First-principles data

trigonal ZrS2(0001) on top of tetragonal CaO2(001) / r²SCAN+rVV10 with HSE06 band edges / VBM of ZrS2 relative to CaO2 -0.406 eV / CBM of ZrS2 relative to CaO2 -3.85 eV
rhombohedral RbIO3(11-20) on top of tetragonal BaTiO3(110) / r²SCAN+rVV10 with HSE06 band edges / VBM of RbIO3 relative to BaTiO3 0.0993 eV / CBM of RbIO3 relative to BaTiO3 0.403 eV
pyrite-type RuTe2(100) on top of cubic Ge(100) / r²SCAN+rVV10 with HSE06 band edges / VBM of RuTe2 relative to Ge -1.15 eV / CBM of RuTe2 relative to Ge -1.12 eV
β-NaN3(01-12) on top of cubic GaAs(100) / r²SCAN+rVV10 with HSE06 band edges / VBM of NaN3 relative to GaAs -2.46 eV / CBM of NaN3 relative to GaAs 1.47 eV
orthorhombic FeP2(101) on top of orthorhombic Au2O3(110) / r²SCAN+rVV10 with HSE06 band edges / VBM of FeP2 relative to Au2O3 0.385 eV / CBM of FeP2 relative to Au2O3 -0.502 eV
tetragonal Ba2ZrO4(001) on top of cubic NaF(100) / r²SCAN+rVV10 with HSE06 band edges / VBM of Ba2ZrO4 relative to NaF 3.75 eV / CBM of Ba2ZrO4 relative to NaF -0.477 eV
rhombohedral CsGeI3(11-20) on top of monoclinic BaBiO3(111) / r²SCAN+rVV10 with HSE06 band edges / VBM of CsGeI3 relative to BaBiO3 0.830 eV / CBM of CsGeI3 relative to BaBiO3 1.31 eV
pyroxene-type BiGaO3(010) on top of tetragonal Sr3SiO5(110) / r²SCAN+rVV10 with HSE06 band edges / VBM of BiGaO3 relative to Sr3SiO5 -0.795 eV / CBM of BiGaO3 relative to Sr3SiO5 -3.47 eV
trigonal Sm2O2S(01-11) on top of cubic Si(100), fit 3 / r²SCAN+rVV10 with HSE06 band edges (remark: 4f levels left out) / VBM of Sm2O2S relative to Si -2.37 eV / CBM of Sm2O2S relative to Si 0.446 eV
P-43m Cu3VS4(110) on R-3c TeO3(01-12) / r²SCAN+rVV10 with HSE06 band edges / VBM of Cu3VS4 relative to TeO3 2.15 eV / CBM of Cu3VS4 relative to TeO3 1.00 eV
cubic KMgF3(110) on top of tetragonal AgAlS2(101) / r²SCAN+rVV10 with HSE06 band edges / VBM of KMgF3 relative to AgAlS2 -5.07 eV / CBM of KMgF3 relative to AgAlS2 1.54 eV
F-43m LiZnN(110) on Pm-3m BaSnO3(110) / r²SCAN+rVV10 with HSE06 band edges / VBM of LiZnN relative to BaSnO3 2.13 eV / CBM of LiZnN relative to BaSnO3 1.45 eV